Calculations on ordered Cd0.4Hg0.4Zn0.2Te [Imm2] with LDA yield an electron effective mass of 0.03 m_e.
Calculations on B2NP [P-4m2] with HSE06 yield an electron effective mass of 0.33 m_e.
With AK13, we obtain for Al4Bi2InP3 [R3m] an electron effective mass of 0.18 m_e.
Calculations on MgHgS2 [R-3m] with r²SCAN yield an electron effective mass of 0.29 m_e.
With vdW-DF-cx, we obtain for YScIn2N4 [R3m] an electron effective mass of 0.38 m_e.
Calculations on ordered In0.5Al0.25Ga0.25S [P1] with HSE06 yield an electron effective mass of 0.39 m_e.
Calculations on BeS3Se2Zn4 [R3m] with r2SCAN+D3(BJ)-ATM yield an electron effective mass of 0.19 m_e.
Calculations on SiZr2TiO8 [Cmm2] with GGA-PBEsol (remark: doubtful) yield an electron effective mass of 1.58 m_e.